Simulation summary

TaNb2PO10 [Pm] / optB86b-vdW (remark: doubtful: it includes the strain energy of another functional's geometry) / formation enthalpy -2.56 eV/atom